Crystal & Space group & System & Theory & Remark & Top optical phonon [cm-1] \\
\hline
Cs2K2ZnP2 & R-3m & +1.5% biaxial strain in the (11-20) plane, other dimensions held & PBEsol & without LO-TO splitting & 400 \\